Within HSE03, MnCoFe3Ni3 (I4mm) (remark: doubtful: it includes the strain energy of another functional's geometry) is found to have a mixing energy relative to Mn2Fe3Ni3 and Co2Fe3Ni3 in the P4mm structure of 11.21 meV/atom.

Within HSE06, Mn3CoFe6Ni6 (I4mm) (remark: doubtful: it includes the strain energy of another functional's geometry) is found to have a mixing energy relative to Mn2Fe3Ni3 and Co2Fe3Ni3 in the P4mm structure of -4.726 meV/atom.